First-principles data

Compound, Space group, System, Functional, IP [eV], experiment
ordered Cs₀.₅K₀.₅F, P4/mmm, "(110) surface plane, 5.7 Å film", DFT-r2SCAN, 5.5, -
GaAl2NAs2, Imm2, "(100) surface, 3.8 Å film", r2SCAN+D3(BJ), 5.9, -
ordered In₀.₅Al₀.₅As, P3m1, "(112̄0) surface plane, 4.1 Å film", MS2, 5.7, -
SnO₂, P3₂21, "(0001) surface plane, 10.6 Å film", r2SCAN+rVV10, 7.8, SnO2 (P42/mnm): ionisation energy 8.6 eV
wurtzite CdTe, P63mc, "(10-10) surface, 15.8 Å film", HSE06@PBE, 5.7, CdTe (F-43m): ionisation energy 5.7 eV
HgSbS₃, -, isolated sheet, HSE06@PBE, 6.8, -
Ag2InGaSe4, I-4, "(100) surface, 15.0 Å film", DFT-PBEsol, 5.7, -
SnO, Pmn2₁, "isolated sheet, 1 layer", rev-vdW-DF2, 5.6, "SnO (P4/nmm): ionisation energy 4.65 eV (film, p-type, measured in air, photoelectron spectroscopy in air)"